{"formula": "cubic magnesia", "sg": "Fm-3m", "case": "Ni_Mg defect, spin magnetic moments of 2 and 1 μB in charge states 0 and -1, respectively", "xc": "DFT-HSE06", "remark": "such values missed their lab check", "emission width at 0 K (hole capture at charge -1) [eV]": 0.73}
{"formula": "monoclinic zirconium dioxide", "case": "Au_Zr defect, charge 0, spin 1/2, about C1 symmetry, nucleus: O with 2 Zr at 2.08 to 2.12 Å and 1 O at 2.38 Å, with the most spin", "xc": "PBEsol on HSE06 geometries", "remark": "this charge is never the stable one", "isotropic ¹⁷O hyperfine coupling a [MHz]": -24.6, "axial ¹⁷O hyperfine coupling b (A∥ = a + 2b) [MHz]": -94.1, "quadrupole coupling eQVzz/h of ¹⁷O [MHz]": -9.97, "net spin on the atom (in its Voronoi cell) [electrons]": 0.632}
{"formula": "amorphous GaZnO_x (Ga/Zn = 2/1)", "case": "O atom (neighbours Ga at 1.82 Å (which has 4 O), Ga at 1.95 Å (5 O), Zn at 1.98 Å (4 O)), non-defective cell, melt-quench realization 4, spectrum broadened by 1 eV, photon energies calibrated using the experimental ZnO peak", "xc": "r2SCAN with a full core hole", "remark": "such values missed their lab check; a learned potential made the glass", "onset of the O K-edge absorption (where the cross-section reaches 0.25 Mb) [eV]": 532.15, "centroid of the O K-edge absorption (over 528 to 548 eV) [eV]": 538.82, "peak energy of the O K-edge absorption (1st of 2 peaks) [eV]": 534.0, "peak energy of the O K-edge absorption (2nd of 2 peaks) [eV]": 541.4}
{"formula": "reaction AlH3(N(CH3)3)* → AlH2(N(CH3)3)* + H* on Al-terminated Al3Ta(110) precovered with 7.2 Br per nm²", "case": "1.4 nm² surface supercell", "xc": "optB88-vdW//rev-vdW-DF2", "remark": "the same calculation in rev-vdW-DF2 missed its lab check on clean surfaces' barriers; the surface itself rearranges; the layer has a lower arrangement that the search missed; may include a further rebuilding of the surface", "activation barrier from the adsorbed reactant [eV]": 1.00}
{"formula": "reaction [Sb(C2H4NO2)(OH)2(H2O)] + C2H5NO2 ⇌ [Sb(C2H4NO2)2(OH)(H2O)] + H2O in aqueous solution", "case": "ligand, in any protonation state: glycinate", "xc": "ωB97M-V/SMD//B3LYP-D4 with 12 explicit outer waters plus a DLPNO-CCSD(T) correction found without them", "remark": "not checked against measurements, and ωB97M-V/SMD's mean absolute error on binding constants is 2.5 log units; a species may have a lower form", "log10 of the equilibrium constant at 25 °C": 1.5}
{"formula": "HfF3 adsorbed on Si-terminated HfSi(210) (axes b < c < a)", "xc": "rev-vdW-DF2", "zero-point energy change on adsorption [eV]": 0.03, "net Bader charge on the adsorbate [e]": -0.08, "work function change on adsorption (one adsorbate per 1.07 nm²) [eV]": 0.17, "highest harmonic wavenumber of the adsorbate [cm-1]": 611}
{"formula": "the gas-phase abstraction ScCp2Cl + CH3 → ScCp2 + CH3Cl", "xc": "ωB97X-D3(BJ)", "Hirshfeld charge on the Sc in the first product [e]": 0.34, "C-Cl distance (new bond in the second product) [Å]": 1.77, "C-Cl Mayer bond order (new bond in the second product)": 0.97, "Hirshfeld charge on the C in the second product [e]": -0.08}
{"formula": "amorphous In-Ga-Zn-O (In:Ga:Zn = 1:3:2)", "case": "O atom (bonded to 1 In, 1 Ga and 2 Zn; 3.07 Å from the defect) at an O vacancy (charge +2; the missing O was bonded to 1 In, 1 Ga and 2 Zn; nearest metals Ga at 2.0 Å, Zn at 2.1 Å, Zn at 2.5 Å, In at 2.7 Å and Ga at 3.5 Å)", "xc": "DFT-r2SCAN", "remark": "such values missed their lab check; a learned potential made the glass; includes a lasting rearrangement of the glass", "quadrupole coupling C_Q of ¹⁷O [MHz]": 2.20, "field-gradient asymmetry η": 0.87}
{"formula": "AlH(CH3)F* dissociation to Al(CH3)F* + H* on the RuAl(110) surface exposing both Al and Ru", "xc": "rev-vdW-DF2", "remark": "this method puts whole depositions too far uphill", "reaction energy (each species adsorbed separately) [eV]": 0.10}
{"formula": "reaction Ni(EtCp)2(g) + 2 SiH3N(CH3)2(g) → NiSi2(s) + 2 cyclo[C(CHCH3)CHCHCHCH](g) + 2 HN(CH3)2(g) + 3 H2(g)", "xc": "ωB97M-V with measured sublimation enthalpies and rev-vdW-DF2's formation energy of the solid", "remark": "this method missed its lab check", "reaction enthalpy at 298 K [eV]": 0.90}
{"formula": "monoclinic IGZO", "sg": "P2/m", "case": "Os_Ga defect, Ga and Zn ordered in rows, charge 0, spin 3/2, about Cs symmetry, nucleus: O with 2 Ga at 1.87 to 2.14 Å and 2 Zn at 1.98 Å, 3.63 Å from the atom with the most spin", "xc": "PBEsol on HSE06 geometries", "isotropic ¹⁷O hyperfine coupling a [MHz]": -7.69, "axial ¹⁷O hyperfine coupling b (A∥ = a + 2b) [MHz]": -0.80, "quadrupole coupling eQVzz/h of ¹⁷O [MHz]": -2.30, "net spin on the atom (in its Voronoi cell) [electrons]": 0.018}
{"formula": "monoclinic hafnia", "case": "(Y_Hf–Nb_Hf) defect complex, charge +1, spin 1/2, about C1 symmetry, nucleus: O with 1 Nb at 1.88 Å, 1 Hf at 2.20 Å and 1 Y at 2.23 Å, 2.88 Å from the atom with the most spin", "xc": "DFT-HSE06", "net p spin on the atom (in its PAW sphere) [electrons]": 0.016}
{"formula": "β-Si3N4(10-10) slab with 4.5 HBr adsorbed per nm² of its initially bare face", "case": "surface unit cell of 1.32 nm²", "xc": "r2SCAN+rVV10", "remark": "a rebuilt layer, which a real surface needn't reach", "mean Bader charge (added H bonded to 1 N) [e]": 0.41, "mean H-N bond length (added H bonded to 1 N) [Å]": 1.012}
{"formula": "exchange reaction RuF5(g) + SiH2I2(g) → RuF4I(g) + SiH2FI(g)", "xc": "r2SCAN-D4 on a saddle from the learned potential OrbMol-v2", "remark": "not checked against measurements; DFT didn't confirm this saddle", "transition-state electronic energy relative to the separated reactants (quartet path, step 2 of 3) [kJ/mol]": -23.4}
{"formula": "interstitial H near the Ge(001)/Al2O3 interface", "case": "2.2 Å into the Ge from interface 2, the lower (001) face of Ge against Al2O3, bonded to 1 O at charge +1, bonded to 1 Ge at charge -1, Fermi level at the VBM of Ge, against H2 molecules", "xc": "DFT-r2SCAN", "remark": "one site in one model; its depth differs with its charge; not checked against measurements", "formation energy (charge +1) [eV]": -0.12}
{"formula": "wet-etch step in which aqueous NH2O⁻ breaks the Si-O bond of the SiO2 cluster model Si(OSiH3)2(OH)-OSiH3", "case": "3 extra explicit H2O, [etchant] = 1 M, associative alternative to the lowest pathway found", "xc": "ωB97M-V/SMD//B3LYP-D4", "remark": "this method missed its lab check", "Gibbs energy barrier at 25 °C (largest rise from the reactants or any minimum reached first) [kJ/mol]": 89.6}
{"formula": "amorphous InZnO_x (In/Zn = 1/3)", "case": "O atom (bonded to 1 In and 3 Zn; 3.33 Å from the defect) at an O vacancy with one H 3.5 Å away (charge -1; as H on metal; the missing O was bonded to 1 In and 3 Zn; the metals nearest to the vacant site are Zn at 1.5 Å, Zn at 2.0 Å, Zn at 2.1 Å, In at 2.1 Å and In at 3.5 Å)", "xc": "DFT-r2SCAN", "remark": "not checked against measurements; a learned potential made the glass; it may ionize in a larger cell; metals trap two of the electrons, and in HSE06 such forms are almost never as stable as charge +1; without the cell's charged background, about 0.2 eV higher per unit of positive charge; with the core hole its sign may differ", "initial-state O 1s binding-energy shift (relative to its element's mean in the defect-free film) [eV]": 0.14, "initial-state O 1s binding-energy shift (relative to the same atom without the defect) [eV]": 0.23}
{"formula": "ferroelectric o-phase (Pca21) Hf0.5Zr0.5O2 (001) layer between two grounded Mo (110) contacts", "case": "abrupt-interface single-domain slab with 8 cation planes, ordered cation arrangement, film lattice imposed in plane on bcc Mo, zero of polarization at cubic fluorite, 1/2 O inserted at the top interface per topmost cation, P toward the bottom electrode", "xc": "LDA on r2SCAN+rVV10 geometries", "remark": "not checked against measurements", "out-of-plane electric field in the film (negative if it opposes the polarization) [MV/cm]": 0.7}
{"formula": "exchange reaction SiCl(CH2CH3)2(CH3)(g) + Zn(C2H5)2(g) → SiCl(CH2CH3)3(g) + Zn(C2H5)(CH3)(g)", "xc": "ωB97X-D3(BJ)", "reaction entropy at 298 K and 1 bar [J/(mol K)]": -7.9, "zero-point contribution to the reaction enthalpy [kJ/mol]": -0.4}
{"formula": "reaction SiH3N(CH3)2* → N(CH3)2* + SiH3* on Ni-terminated δ-Ni2Si(100) (axes b < a < c) precovered with 3.8 N(CH3)2 per nm²", "case": "1.05 nm² surface supercell", "xc": "rev-vdW-DF2", "remark": "this method missed its lab check on clean surfaces' barriers; the surface itself rearranges; the layer rearranges into a higher form than its reference, and a lower one may exist; the barrier may be too high, as the path starts above the reactants' lowest state", "activation barrier from the adsorbed reactant [eV]": 1.97}
{"formula": "Au(111) surface, no adsorbates or surface termination groups", "case": "reaction N2H4 → NH2* + NH2* (dissociative adsorption), surface cell area 1.16 nm²", "xc": "rev-vdW-DF2//r2SCAN+rVV10", "remark": "r2SCAN+rVV10 missed its lab check on barriers", "activation barrier (from the adsorbed state) [eV]": 1.40, "transition-state energy (relative to the separated reactants) [eV]": 0.66, "reverse barrier [eV]": -0.02}
{"formula": "H-terminated Si(110) (apart from the reaction site)", "case": "loss peak (mostly the Si-H stretch of SiH bonded to Ge and two Si) in the infrared difference spectrum (after less before, reacting groups only, field normal to the surface, 20 cm-1 line width) of the step SiH3CH3(g) → SiH2CH3* + H* (at two bonded surface atoms (bare Ge and bare Ge)), 1.3 nm² supercell", "xc": "r2SCAN+rVV10", "remark": "not checked against measurements; the product may have lower forms", "infrared intensity lost (per cell, as that of one line of the same height) [km/mol]": 9.8}
{"formula": "TMS-functionalized α-cristobalite SiO2(101) with 2.4 O-TMS and 2.4 OH per nm²", "case": "C atom (in a molecule with no bond to the surface; bonded to 3 H and C; 2.2 Å above the adsorbate-free surface's top heavy atom) of intact adsorbed Hf(MeCp)2Me(OMe), surface coverage 0.61 nm⁻²", "xc": "r2SCAN on r2SCAN+rVV10 geometries", "remark": "one of several forms of this termination", "Bader charge of C (ground state) [e]": 0.04, "Bader charge of C (with the core hole, counting its charge) [e]": -1.13, "adsorbate's gain of Bader electrons with the core hole (which overstates the charge transfer)": 0.04}
{"formula": "gaseous Pt(CO)2(NCMe)", "case": "name: (acetonitrile)dicarbonylplatinum", "xc": "binary-encounter-Bethe (BEB) theory on Hartree-Fock orbitals with an ωB97M-V threshold", "remark": "not checked against measurements", "total electron-impact ionization cross section at 10 eV [Å²]": 0.151, "total electron-impact ionization cross section at 12 eV [Å²]": 0.690, "total electron-impact ionization cross section at 15 eV [Å²]": 2.01, "total electron-impact ionization cross section at 20 eV [Å²]": 4.80, "total electron-impact ionization cross section at 30 eV [Å²]": 9.99, "total electron-impact ionization cross section at 50 eV [Å²]": 14.8}
{"formula": "amorphous Ga-Zn oxide (Ga:Zn = 5:1)", "case": "Zn atom (with a share of the trapped electrons; neighbours O at 2.00, 2.08 and 2.18 Å; nearest metal Ga at 2.51 Å; 2.6 Å from the defect) at interstitial H (charge -1; as a hydroxyl; nearest metals Ga at 2.4 Å, Ga at 2.6 Å, Zn at 2.6 Å, Ga at 2.7 Å and Zn at 2.9 Å)", "xc": "LAK ΔSCF on r2SCAN geometries", "remark": "not checked against measurements; a learned potential made the glass; metals trap two of the electrons; includes a lasting rearrangement of the glass; without the cell's charged background, about 0.2 eV higher per unit of positive charge", "core-level Zn 2p binding-energy shift (relative to its element's mean in the defect-free film) [eV]": 0.77}
{"formula": "In2O3 (amorphous)", "case": "In atom (with a share of the trapped electrons; neighbours O at 2.11, 2.24, 2.36 and 2.37 Å; nearest metal In at 2.82 Å; 2.71 Å from the defect) at interstitial H (charge -1; as a hydroxyl; nearest metals In at 2.5 Å, In at 2.6 Å, In at 2.7 Å, In at 2.8 Å and In at 2.9 Å)", "xc": "DFT-r2SCAN", "remark": "such values missed their lab check, which had only other elements; a learned potential made the glass; it may ionize in a larger cell; metals trap two of the electrons, and in HSE06 such forms are almost never as stable as charge +1; includes a lasting rearrangement of the glass", "quadrupole coupling C_Q of ¹¹⁵In [MHz]": -282, "field-gradient asymmetry η": 0.32}
{"formula": "GaN/SiO2 heterostructure formed on the polar surfaces of GaN", "case": "N atom (bonded to 1 Ge at 1.87 Å and 3 Ga at 1.97 to 2.02 Å; bonded to the added Ge; 1.4 Å into the GaN from the interface at the Ga face (0001) of GaN) at a Ga dangling bond (backed by three N) with Ge in place of the Ga (charge +1; spin moment 1 μB; 0.7 Å into the GaN from the interface at the Ga face (0001) of GaN) in a stack", "xc": "HSE06 ΔSCF", "remark": "atoms' shifts narrowly missed their lab check; one small model of the interface; the mean of any spin-split line", "core-level N 1s binding-energy shift (relative to the same atom without the defect) [eV]": 1.03}
{"formula": "clean rutile TiO2(110) slab", "case": "ordered monolayer of the thiol C11H25NS (R-SH → RS* + H*, R = 11-aminoundecyl, H* on a surface anion), surface density 2.61 molecules per nm², 1 in each cell", "xc": "rev-vdW-DF2", "remark": "sensitive to the slab's thickness", "number of gauche bonds in the tails [per cell]": 0, "mean number of bonds to the surface [per molecule]": 1, "bond length from the molecule's S to the surface's Ti [Å]": 2.41}
{"formula": "rutile stannic oxide", "sg": "P4_2/mnm", "case": "(Ga_Sn–Al_Sn) defect complex, charge -1, spin 1/2, about Cs symmetry, nucleus: Ga with 6 O at 1.95 to 2.23 Å, part of the defect, 2.23 Å from the atom with the most spin", "xc": "DD-PBE0 on HSE06 geometries", "remark": "the isotropic part lacks core polarization", "isotropic ⁶⁹Ga hyperfine coupling a [MHz]": -28.4, "axial ⁶⁹Ga hyperfine coupling b (A∥ = a + 2b) [MHz]": -0.54}
{"formula": "polar orthorhombic (Pca21) ZrO2 with Sr on 6.25% of the cation sites and W on 6.25% of the cation sites", "case": "unstressed, one Zr28Sr2W2O64 SQS, uniform polarization inversion, polar → tetragonal → reversed polar", "xc": "DFT-r2SCAN", "remark": "not checked against measurements", "energy of the reversed state relative to the start, with the dopants left in place [meV per formula unit]": -13.6, "spontaneous polarization (half the charge switched along c) [μC/cm²]": 44.4}
{"formula": "zinc-blende ZnSe", "sg": "F-43m", "case": "interstitial H next to interstitial H, charge 0, D2d symmetry, atom: the other of the defect's two H, with 1 H as neighbours", "xc": "DFT-r2SCAN", "single-atom (Einstein) wavenumber (stiffest axis, with all other atoms held) [cm-1]": 3030, "single-atom (Einstein) wavenumber (middle axis, with all other atoms held) [cm-1]": 593, "single-atom (Einstein) wavenumber (softest axis, with all other atoms held) [cm-1]": 348}
{"formula": "SiH2ClN(CH3)2 + HCl → SiHCl2N(CH3)2 + H2 (gas-phase protonolysis)", "xc": "ωB97X-D3(BJ)", "Si-Cl distance (new bond in the first product) [Å]": 2.04, "Si-Cl Mayer bond order (new bond in the first product)": 1.17, "Hirshfeld charge on the Si in the first product [e]": 0.37, "H-H distance (new bond in the second product) [Å]": 0.76, "H-H Mayer bond order (new bond in the second product)": 1.00}